First-principles data

## rhombohedral TaNbMo₁₂ (R3̄), +1.5% biaxial strain in the (0001) plane
r²SCAN results
cell volume per atom: 16.2 Å3/atom

## BaMgAg2Al (I-4m2), +1% uniaxial strain along [110]
HSE results
calculated band gap Eg: 0.00 eV

## rhombohedral Rb₂KCu₃P₂ (R3̄m)
MACE-MPA-0 (machine-learned potential) results
single-crystal elastic constant C11: 31.95 GPa
single-crystal elastic constant C12: 9.93 GPa
single-crystal elastic constant C13: 20.51 GPa
single-crystal elastic constant C33: 46.88 GPa
single-crystal elastic constant C44: 7.75 GPa

## Cd2HfTiO6 (R3), +3% uniaxial strain along [0001]
r²SCAN results
energy relative to the unstrained structure: 5.153 meV per atom
applied uniaxial stress (σ > 0 for tension): 4.680 GPa

## trigonal MgBeCd₂Te₄ (P3m1)
HLE17 results
calculated direct band gap: 1.987 eV

## rhombohedral CIN (R3m)
rVV10 results
formation energy: 0.31 eV per atom
experimental value: formation enthalpy = 166.1 kJ/mol (298.15 K)

## tetragonal LiNbIrAl (P4̄2m), +0.8% biaxial strain in the (100) plane
r²SCAN results
DOS within ~0.4 eV of EF: 0.203 states/eV per atom
energy relative to the unstrained structure: 1.448 meV per atom
mean biaxial stress (tension positive): 1.944 GPa

## hexagonal Sc₃RhCu₂Al₃ (P6̄2m)
TPSS results
remark: doubtful: it includes the strain energy of another functional's geometry
formation energy: -0.56 eV per atom